DFT results

ordered Sr0.5Ca0.5PtGeSi2 [Amm2] was studied in r²SCAN, where its volume per atom equals 18.8 A^3/atom. Within r²SCAN, ordered SrGaAlTe0.5S3.5 [Cm] is found to have a mean electronic dielectric constant ε∞ of 4.746 and an isotropically averaged refractive index n(λ → ∞) of 2.179. Within DFT-LDA, Ta8Ni3C [P422] is found to have an electronic density of states near the Fermi level (within about 0.4 eV) of 0.805 states/eV per atom. Ta2WNbC2 [Pm] was studied in DFT-LDA (remark: doubtful: it includes the strain energy of another functional's geometry), where its ΔEf equals -0.48 eV atom⁻¹. Within HSE, Sn2Si2CGe3 [Amm2] (-4.5% uniaxial strain along [001], other dimensions held) is found to have a calculated band gap Eg of 0.00 eV. Within GW (G0W0 from HSE06), Sc5In3N8 [Pmmm] is found to have a calculated direct band gap of 1.925 eV. Within PET-OMat-S (machine-learned potential), WRu2Ga [P4/mmm] is found to have a Hill shear modulus of 94.86 GPa, a Hill Young's modulus EH of 252.5 GPa, an elastic constant C11 of 344.3 GPa, an elastic constant C12 of 206.6 GPa, an elastic constant C13 of 214.0 GPa and an elastic constant C33 of 291.7 GPa. Within PET-OMAD-S+D3(BJ) (machine-learned potential), MgGa2SiN4 [I-42m] is found to have a ΔEf of -1.02 eV atom⁻¹. Sr2IrRuFe2Ge4 [C222] was studied in optB88-vdW, where its electronic density of states near the Fermi level (within about 0.2 eV) equals 0.774 states/eV per atom, its spin polarization P close to the Fermi level equals -56.91 % and its maximum atom-resolved spin moment equals 1.385 μB. ordered Hg0.2Zn0.8S0.2Te0.8 [R3m] (ε_[1-100] = -0.5%, uniaxial) was studied in r²SCAN, where its volume per atom equals 27.9 A^3/atom. ordered Ba0.5Sr0.5Au2O2 [I-4m2] was studied in r²SCAN (remark: doubtful: the cell and its end members may not have kept one structure), where its mixing energy relative to BaAu2O2 and SrAu2O2 in the I41/amd structure equals 4.899 meV/atom. L12 TiAl3 was studied in HSE03, where its calculated band gap Eg equals 0.00 eV. In experiments on TiAl3 (phase not stated), the band gap is 0 eV (metallic, no gap). Within r²SCAN, MgIn2S4 [I-4] is found to have an ω_max(Γ) of the simulation cell of 350.8 cm-1. W4TiC5 [Amm2] was studied in HSE, where its ΔEf equals -0.14 eV atom⁻¹. Within SevenNet-0 (machine-learned potential), Ta4FeCo [I422] (+4.5% shear, axes [110] and [001]) (remark: without LO-TO splitting) is found to have a highest phonon wavenumber at q = 0 (without LO–TO splitting) of 238 cm-1. Ga2Se2Te [I41md] ((110) in-plane biaxial strain of -3%) was studied in PET-MAD-S 1.6 (machine-learned potential), where its minimum optical phonon frequency ω_min at the Γ point (imaginary modes negative) equals 47.27 cm-1. ordered Cd0.2Hg0.4Zn0.4Te [R3m] was studied in HSE, where its calculated band gap Eg equals 0.88 eV. Within HSE06+D3, InSe [R-3m] is found to have a calculated band gap Eg of 1.16 eV. As measured, InSe (phase not stated) has a band gap of 1.2 eV (direct, bulk). ordered BaHf0.5Zr0.5Au2Ga2 [Imm2] was studied in HSE, where its calculated band gap Eg equals 0.00 eV. Within PET-OMAD-S (machine-learned potential), Zr6WPt [I4/mmm] (remark: without LO-TO splitting) is found to have a highest phonon wavenumber at q = 0 (without LO–TO splitting) of 185 cm-1. Ti2RuZn [P4/mmm] was studied in r²SCAN, where its lattice parameter a equals 3.088 Å, its unit cell dimension c equals 6.217 Å, its crystallographic density Dx equals 7.344 g cm⁻³, its nearest-neighbor distance averaged over all atoms equals 2.666 Å, its shortest Zn–neighbor distance in the first coordination shell equals 2.709 Å and its longest Zn–neighbour distance in the first coordination sphere equals 2.709 Å. Within DD-r²SCANH, Cu2MgSiTe4 [I-42m] is found to have a calculated band gap Eg of 1.59 eV. Within r²SCAN, Nb4Rh4Ga2BiSb [I-4] (remark: without LO-TO splitting) is found to have a highest phonon wavenumber at q = 0 (without LO–TO splitting) of 247 cm-1. Within Stillinger-Weber (force field), CdHg6Se7 [R3m] (remark: without LO-TO splitting) is found to have a highest phonon wavenumber at q = 0 (without LO–TO splitting) of 248 cm-1.